When TiPd (P4/nmm) is calculated with PET-OMat-S (machine-learned potential), the E_form is -0.5 eV atom⁻¹.
When FePtNi (Amm2) is calculated with PBEsol, the lattice constant a is 3.718 Å, the length of lattice vector b is 3.634 Å, the length of lattice vector c is 11.02 Å, the theoretical density is 13.81 g cm⁻³ and the average nearest-neighbor distance ⟨dNN⟩ is 2.544 Å.